- Zn₂BiSbO₆ (R3̄, rhombohedral): HSE06 calculated band gap 3.46 eV
- 3R-WS₂: r2SCAN0 calculated band gap 2.33 eV [experiment: optical gap = 2.07 eV (3R)]
- Mg₂IrCuN₂ (Pmmm, orthorhombic): PBEsol calculated band gap 0.00 eV
- Hf4AsSnN2 (P-6m2), on the lattice of Hf4AuSnN2: HISS calculated band gap 0.00 eV